Calculations on Sn2RbCsO3 in R-3m, no. 166 (6 GPa) with r²SCAN yield a relative change in volume ΔV/V_0 of -15.25 %.
Calculations on AlNaPH in P63mc, no. 186 (2.5 GPa) with r²SCAN yield a relative change in volume ΔV/V_0 of -5.472 %.
Calculations on Zr2CO in R-3m (at 6 GPa) with r²SCAN yield a relative change in volume ΔV/V_0 of -2.668 %.
Calculations on Sc2Ba2O5 in P4/mmm, no. 123 (9 GPa) with HSE yield a relative change in volume ΔV/V_0 of -6.627 %.
With r²SCAN, we obtain for InCu in P63/mmc (at 20 GPa) a relative change in volume ΔV/V_0 of -14.81 %.
Calculations on AlGa2P3 in I-4m2, no. 119 (6 GPa) with r²SCAN yield a relative change in volume ΔV/V_0 of -5.750 %.
With r²SCAN, we obtain for Au2TiHf in P4mm, no. 99 (5 GPa) a relative change in volume ΔV/V_0 of -3.003 %.
Calculations on Ga2GeSe in I-42d, no. 122 (8 GPa) with HSE yield a relative change in volume ΔV/V_0 of -10.20 %.